Ba3OSeS in P21/m / r2SCAN + spin-orbit coupling / valence-band spin splitting 0.00 meV / valence-band spin-splitting coefficient α 0.00 eV Å / conduction band spin-splitting energy 0.00 meV / spin-splitting parameter α of the conduction band 0.00 eV Å